Simulation summary

With ωB97M-V//ωB97X-D3(BJ), we obtain for the gas-phase dissociation GaMeCl⁺ → GaCl⁺ + CH3 (remark: not checked against measurements) an energy of dissociation at 0 K of 3.77 eV. Calculations on the gas-phase dissociation InMe3(PH3)⁻ (in loosely held pieces) → InMe2(PH3) + CH3⁻ with ωB97M-V//ωB97X-D3(BJ) (remark: not checked against measurements) yield an energy of dissociation at 0 K of 2.80 eV. Calculations on BCl₂(NSi₂H₆)⁺ → BCl(NSi₂H₆)⁺ + Cl (gas phase) with ωB97M-V//ωB97X-D3(BJ) (remark: not checked against measurements) yield an energy of dissociation at 0 K of 1.55 eV. With ωB97M-V//ωB97X-D3(BJ), we obtain for the gas-phase dissociation PdCp(OH)⁺ → PdCp⁺ + OH (remark: not checked against measurements) an energy of dissociation at 0 K of 2.05 eV. With ωB97M-V//ωB97X-D3(BJ), we obtain for CrO(OH)⁺ → Cr(OH)⁺ + O (gas phase) (remark: not checked against measurements; unsure, as CCSD(T) disagrees) an energy of dissociation at 0 K of 3.83 eV. With ωB97M-V//ωB97X-D3(BJ), we obtain for loss of Cl⁻ from gaseous Al(SiH₃)Cl⁻ to give Al(SiH₃) (remark: not checked against measurements) an energy of dissociation at 0 K of 2.07 eV. With ωB97M-V//ωB97X-D3(BJ), we obtain for the gas-phase dissociation AsCl2(OEt)⁺ → AsCl(OEt)⁺ + Cl (remark: not checked against measurements; the ion is at best metastable) an energy of dissociation at 0 K of 1.14 eV. With ωB97M-V//ωB97X-D3(BJ), we obtain for RuF₃(OH)⁺ → RuF₂(OH)⁺ + F (gas phase) (remark: not checked against measurements) an energy of dissociation at 0 K of 2.57 eV.